DFT results

rock-salt PbTe (space group Fm-3m), point defect Bi_Te, sublattice concentration 1/16 by DFT-PBE (remark: doubtful) => net spin moment of the cell 0.006 μB, largest spin moment on one atom 0.001 μB